[r²SCAN+rVV10] hydroxyl-covered (-111) face of monoclinic-phase HfO2 with 2.3 singly coordinated and 2.3 bridging OH species per nm², reaction C3H9OSi* + H* → C3H10OSi at a full inhibitor layer of (dimethylamino)trimethylsilane (bound by SiMe3(NMe2) + H* → SiC3H9* + C2H7N; 3.1 per nm²), A = 1.31 nm² per cell (remark: this method missed its lab check on layers' densities and losses): energy of reaction to the adsorbed products = 0.65 eV, reaction energy to the separated products = 1.95 eV, energy required to desorb the gaseous product = 1.30 eV
[rev-vdW-DF2//r²SCAN+rVV10] OH-covered wurtzite CoO(0001) (5.7 bridging OH/nm²) as a model for the native oxide on Co, reaction O-H* + RuCpEt(CO)2 → O-RuEt(CO)2* + CpH (RuCpEt(CO)2 = dicarbonyl(cyclopentadienyl)(ethyl)ruthenium), A = 1.40 nm² per cell (remark: not checked against measurements; this method nearly closes the oxide's gap): reaction energy before product desorption, relative to the separated reactants = -0.13 eV, reaction energy from the separated reactants to the separated products = 0.08 eV, energy required to desorb the gaseous product = 0.22 eV
[ωB97M-V//r²SCAN+rVV10] a-Si3N4 with 4.3 NH2/nm² and 4.3 NH/nm², reaction [C8H17O3P]H* + HfCl4 → [C8H17O3P]HfCl3* + HCl at a full inhibitor layer of octylphosphonic acid (bound by OctPO3H2 + NH2* → PC8H18O3* + NH3; 4.3 per nm²), A = 1.16 nm² per cell (remark: not checked against measurements; a chelated product may be lower; its edge-sharing tetrahedra may be unusually reactive; one patch of a glass that a learned potential made; the slab has a lower form): reaction energy from the separated reactants to the separated products = 0.16 eV
[r²SCAN+rVV10] model Ru native oxide: disordered RuO2 overlayer on Ru(0001), 3.8 OH per nm², reaction AlMe3 → C3H8Al* + H* (by C-H scission; AlMe3 = trimethylaluminium), A = 1.57 nm² per cell (remark: not checked against measurements; a structure isn't fully relaxed; one patch of a glass that a learned potential made; other bonds change too; the reference surface relaxed to a lower form): reaction energy before product desorption, relative to the separated reactants = -1.82 eV